When MnCu4ZnGa2 in P4/mmm is calculated with WC, the computed band gap is 0.00 eV.
When Mg2SiGeO6 in Amm2 (2 + 2 superlattice) is calculated with rigid-ion Morse (force field), the shear modulus (Hill average) is 70.39 GPa, the Young's modulus (Hill average) is 189.4 GPa, the Poisson's ratio (Hill average) is 0.345, the longitudinal speed of sound in a polycrystal is 8.132 km/s, the transverse speed of sound in a polycrystal is 3.954 km/s and the elastic Debye temperature is 634.7 K.